Compound	Space group	System	Theory	Remark	Result
amorphous indium gallium zinc oxide with an atomic ratio of In:Ga:Zn = 1:3:6	-	O atom (bonded to 2 Ga and 1 Zn; to 2 Ga and 2 Zn without the defect; 2.53 Å from the defect) at an O vacancy holding two H (charge 0; as two H on metals; the missing O was bonded to 1 In, 1 Ga and 2 Zn; nearest metals Ga at 1.8 Å, Zn at 1.8 Å, Zn at 2.5 Å, In at 2.9 Å and Zn at 3.5 Å)	HSE06 on r2SCAN geometries	such values missed their lab check; a learned potential made the glass; includes a lasting rearrangement of the glass	¹⁷O C_Q 4.75 MHz
RuCp2 adsorbed on 4H-SiC(0001), with one H on each top Si atom	-	not dissociated, surface concentration 1.02E14 cm-2	r2SCAN+rVV10	-	d_min(H_ads···H_surf), nonbonded 2.46 Å
gaseous Mo(CO)4(OH2)	-	name: aquatetracarbonylmolybdenum	B2GP-PLYP-D3(BJ)//ωB97X-D3(BJ)	not checked against measurements; an electronic state is unsure	electron affinity (vertical) 0.76 eV
TiN	Fm-3m	free-standing 0.64 nm thick (100) film, 3 atomic layers, with 5.6 H atoms/nm² adsorbed in an ordered layer on the top face	r²SCAN	this method missed its lab check on elements' work functions; the adsorbed layer is unstable against desorbing as molecules	WF (avg. of top and bottom faces) 4.02 eV
amorphous InGaZnO4 with a low mass density of 5.24 g cm⁻³	-	O atom (neighbours Ga at 1.81 Å (which has 4 O), Zn at 1.87 Å (3 O), Zn at 1.98 Å (4 O)), melt-quench model no. 6, without defects	LAK ΔSCF on r2SCAN geometries	not checked against measurements; a learned potential made the glass	core-electron binding energy shift ΔCEBE of O 1s from the O mean in the defect-free film 0.23 eV
Ge(100)-(2×1), with one H on each dimer atom	-	reaction Ge-H* + SiH3Cl → Ge-SiH3* + HCl, 1.28 nm² cell, gas at 10 Pa	transition-state theory on optB88-vdW//r2SCAN+rVV10	r2SCAN+rVV10 missed its lab check on sticking probabilities; with estimated vibrations	log10 of the net rate per site in s⁻¹ at 150 °C, ignoring competing reactions -13.2; log10 of the net rate per site in s⁻¹ at 250 °C, ignoring competing reactions -10.3; log10 of the net rate per site in s⁻¹ at 350 °C, ignoring competing reactions -8.3; log10 of the net rate per site in s⁻¹ at 450 °C, ignoring competing reactions -6.9
amorphous SiO2 with 4.1 OH per nm²	-	reaction C3H9OSi* + H* → C3H10OSi at a full inhibitor layer of hexamethyldisilazane (bound by SiMe3(NHSiMe3) + H* → SiC3H9* + SiC3H11N; 2.8 per nm²), 1.45 nm² cell	transition-state theory on ωB97M-V//r2SCAN+rVV10	r2SCAN+rVV10 missed its lab check on layers' densities and losses; a lower path may exist; an unconfirmed saddle; one patch of a glass that a learned potential made; the slab has a lower form; with estimated vibrations	forward Arrhenius activation energy at 250 °C 1.56 eV; log10 k_fwd (k_fwd in s⁻¹) at 250 °C -1.6; log10 of the backward rate constant (s⁻¹) at 250 °C 10.8
the gas-phase reaction CF3CHCHC(CF3)O → CF2CHCHC(CF3)O + F	-	-	optB88-vdW//PBE0-D3(BJ)	not checked against measurements	enthalpy change for the reaction at 298 K 424.2 kJ mol⁻¹
bare RuAl(110)	-	C atom (bonded to 3 H and N; one of 8 alike) of intact adsorbed Zr(NMe2)4, coverage 1.00 per nm²	RPBE ΔSCF on r2SCAN+rVV10 geometries	its lab check passed, but had no case like this	C 1s core-electron binding energy (CEBE) from EF on a scale anchored to one measured line 285.44 eV
amorphous Si3N4 with 4.3×10¹⁴ cm⁻² NH2 and 4.3×10¹⁴ cm⁻² NH	-	reaction N-H* + WCl5 → N-WCl4* + HCl at a full inhibitor layer of acetic acid (bound by AcOH + NH2* → C2H3O2* + NH3; 4.3 per nm²), less one molecule per cell,, 1.16 nm² periodic slab, gas held at 10 Pa	transition-state theory on rev-vdW-DF2//r2SCAN+rVV10	not checked against measurements; an unconfirmed saddle; its edge-sharing tetrahedra may be unusually reactive; one patch of a glass that a learned potential made; the slab has a lower form; with estimated vibrations	log10 of the net rate per site in s⁻¹ at 250 °C, ignoring competing reactions -4.4; log10 of the net rate per site in s⁻¹ at 400 °C, ignoring competing reactions -3.7; log10 of the net rate per site in s⁻¹ at 550 °C, ignoring competing reactions -3.2
Cd atom inserted into amorphous SiO2	-	net charge 0, mean of per-cell minimum-energy sites	r²SCAN	a learned potential made the glass	net atomic charge of Cd from Bader analysis 0.10 e; total spin moment M_tot 0 μB
fifth transition state in the aqueous cleavage of the Si-O bond of SiF3-OSiH3 (a cluster model of SiO2) by water (helped by NH3)	-	3 further explicit waters, etchant at 1 mol/L, associative path; at this point: Si-O breaks	ωB97M-V/SMD//B3LYP-D4	-	Si–O(leaving group) Wiberg bond index 0.13; intrinsic atomic orbital partial charge on the central silicon atom 1.97 e; net atomic charge of the leaving O from IAO population analysis -0.89 e
cleavage of hydrogen from surface-bound SiH2F2, with SiHF2 and H both staying adsorbed, on tetragonal WSi2(112) terminated by silicon	-	-	r2SCAN+rVV10//rev-vdW-DF2	not checked against measurements	reaction energy for separately adsorbed reactants and products -1.28 eV
the gas-phase abstraction RhH(CO)4 + H → Rh(CO)4 + H2	-	-	ωB97M-V//ωB97X-D3(BJ)	this method missed its lab check on transition metals' reaction enthalpies	molar reaction enthalpy ΔrH at T = 298 K -143.1 kJ mol⁻¹; reaction Gibbs energy ΔrG at 100 °C and 1 bar -151.1 kJ mol⁻¹; reaction Gibbs energy ΔrG at 200 °C and 1 bar -153.2 kJ mol⁻¹; reaction Gibbs energy ΔrG at 300 °C and 1 bar -155.2 kJ mol⁻¹; reaction Gibbs energy ΔrG at 400 °C and 1 bar -157.1 kJ mol⁻¹
OH-functionalized Si(100)-(2×1) with one OH/H pair on each dimer, identically oriented throughout the row	-	reaction O-H* + SiCl4 → O-SiCl3* + HCl (first ligand exchange), computational cell spanning 1.18 nm^2	transition-state theory on HSE06-D3(BJ)//r2SCAN+rVV10	r2SCAN+rVV10 missed its lab check on barriers	log10 of the first-order rate constant in s⁻¹ for barrier crossing from the adsorbed state at 300 °C 6.9; log10 of the first-order rate constant in s⁻¹ for barrier crossing from the adsorbed state at 400 °C 7.6
surface reaction Sc(CH3C(O)CHC(CH2)O)(ads) → Sc(ads) + CH3C(O)CHC(CH2)O(ads) on Al3Sc(111), Al/Sc-terminated	-	-	rev-vdW-DF2	this method missed its lab check; the saddle has no imaginary mode on a rigid slab; DFT didn't follow the whole path	forward barrier Ea,fwd, referenced to the adsorbed reactant 1.90 eV
bare W(110)	-	reaction HfCp(NMe2)3 → C11H22HfN3* + H* (by C-H scission; HfCp(NMe2)3 = (cyclopentadienyl)tris(dimethylamido)hafnium) at a full inhibitor layer of acetylacetone (enol) (bound by Hacac → C5H7O2* + ½ H2; 2.7 per nm²), less one molecule per cell,, 1.48 nm² cell, gas at 10 Pa	transition-state theory on optB88-vdW//r2SCAN+rVV10	not checked against measurements; with estimated vibrations	Arrhenius activation energy referenced to the adsorbed state at 250 °C 1.19 eV; log10 of the first-order rate constant for reaction of the adsorbed species, in s⁻¹, at 250 °C 1.6; log10 of the backward rate constant (s⁻¹) at 250 °C 2.9; log10 of the fraction of impinging molecules that react at 250 °C -3.5
aqueous cleavage of the Si-C bond of SiF-CH2 at a corner of the cage Si4(CH2)6, whose other corners bear H (a cluster model of SiC) by water	-	microsolvated by 3 additional waters, in pure water, associative channel	PBE0-D3(BJ)/SMD//B3LYP-D4	this method missed its lab check; in ωB97M-V/SMD it lies below a neighboring minimum, so is no barrier from that side	free energy of the second transition state (2 hydrogen transfers) with respect to the isolated reactants at 25 °C 144.0 kJ mol⁻¹
I transfer from adsorbed SiIN(CH3)2 to the Si/Ti-terminated C54-TiSi2(131) surface (unit cell with a < b < c) to give SiN(CH3)2* and I*	-	-	optB88-vdW//rev-vdW-DF2	the same calculation in rev-vdW-DF2 missed its lab check; a bond is so stretched that an adsorbate may be little more than its pieces; the barrier may be far too high, as the path may not begin at the reactant's lowest pose; the path may not begin at the reactant's pose; the saddle is mainly another motion than the bond's breaking	forward barrier Ea,fwd, referenced to the adsorbed reactant 1.20 eV
tetragonal polymorph of Hf0.5Zr0.5O2 (P42/nmc) with titanium replacing 6.25% of the host cations	-	polar-phase (111) in-plane lattice, ε∥ = +3%, this phase in its lowest-energy epitaxial orientation, single quasirandom Hf15Zr15Ti2O64 supercell	GGA-PBEsol	not checked against measurements; the tetragonal cell is distorted, and is tetragonal only on average	tr(ε∞)/3 5.33
gas-phase dissociative ionization e⁻ + InMe2(OPh) → InMe2 + OPh⁺ + 2 e⁻	-	-	r2SCAN-D4//ωB97X-D3(BJ)	not checked against measurements	0 K thermochemical threshold energy 11.47 eV
aqueous-phase reaction [Cu(NH3)3(H2O)2]²⁺ + NH3 → [Cu(NH3)4(H2O)2]²⁺	-	-	PBE0-D3(BJ)/SMD//B3LYP-D4 with no outer waters	the same calculation in ωB97M-V/SMD missed its lab check; the method's mean absolute error on like measurements is 8.8 log units	log10 of the complex formation constant at 25 °C 5.0
clean Mo(110)	-	ordered monolayer of the phosphonic acid C18H39O3P (R-PO(OH)2 → RPO3* + H2, R = octadecyl), 3.58 molecules per square nanometre, with 1 in the computational cell	optB88-vdW on rev-vdW-DF2 geometries	not checked against measurements	ΔE_rxn per molecule (vs uncoated surface + gas, negative if favourable) -5.51 eV
B–Br pair (neutral atoms, isolated)	-	collision treated classically, repulsive wall only, lowest state found, as a function of relative translational energy	scalar-relativistic r2SCAN	not checked against measurements	σMT(E = 100 eV) 2.36 Å²; σMT(E = 300 eV) 1.25 Å²; σMT(E = 1000 eV) 0.551 Å²; σMT(E = 3000 eV) 0.221 Å²
hydrated C4H8NO4⁺ ion in solution	-	singlet, protonated at amine N and carboxyl O ×2; ligand, in any protonation state: L-aspartate	ωB97M-V/SMD//B3LYP-D4 with no outer waters	-	net atomic charge of the most negative donor atom from IAO population analysis -0.59 e; IAO charge on the most positive H 0.442 e
aqueous-phase H2O2/HCl oxidation of the Si–Si bond in a Si(SiH3)(OH)2-SiH3 cluster representing silicon	-	3 extra explicit H2O, preassociated etchant at 1 mol/L, multistep oxidation	ωB97M-V/SMD//B3LYP-D4	this method missed its lab check	Gibbs free energy barrier at 25 °C (largest rise from the reactants or any preceding minimum) 89.1 kJ mol⁻¹; log₁₀(k_TST/s⁻¹) per bond (25 °C, [preassociated etchant] = 1 M) -2.8
Co(CO)2* dissociation into Co(CO)* and CO* on Co(0001)	-	-	r2SCAN+rVV10//rev-vdW-DF2	this method puts whole depositions too far uphill	reaction energy for separately adsorbed reactants and products 0.16 eV
gas-phase reaction Sn(OEt)4 + HF → SnF(OEt)3 + EtOH	-	-	r2SCAN-D4//PBE0-D3(BJ)	not checked against measurements	ΔH(298 K) of reaction -32.3 kJ mol⁻¹
amorphous indium gallium zinc oxide with an atomic ratio of In:Ga:Zn = 4:2:3	-	In atom (bonded to 4 O at 2.03 to 2.15 Å), melt-quench model no. 6, without defects	r2SCAN with semicore states	such values missed their lab check, which had only other elements; a learned potential made the glass	indium-115 quadrupolar coupling C_Q -239 MHz
amorphous ternary oxide containing indium and zinc in a mole ratio of 1 to 1	-	O atom (bonded to 2 In and 3 Zn at 1.96 to 2.45 Å), melt-quench model no. 1, without defects	HSE06 on r2SCAN geometries	such values missed their lab check; a learned potential made the glass	¹⁷O C_Q 1.41 MHz
wurtzite Al0.67Sc0.33N(0001) capacitor with short-circuited Pt(110) electrodes	-	8-cation-layer monodomain film, zigzag-chain ordering of the minority cation, abrupt interfaces, face-centered cubic platinum strained to match	TASK on r2SCAN+rVV10 geometries	the same calculation in HSE06 missed its lab check; the electrode is strained by up to 6.5%	n-type Schottky barrier with polarisation pointing away from the interface 2.47 eV; n-type SBH (polarization into the interface) 2.29 eV; p-type SBH (polarization away from the interface) 1.37 eV; p-type Schottky barrier with polarisation pointing towards the interface 1.56 eV
gas-phase dissociation SbH2(NHMe) → SbH2 + NHMe	-	-	PBE0-D3(BJ)//ωB97X-D3(BJ)	not checked against measurements	bond cleavage energy at 0 K 2.21 eV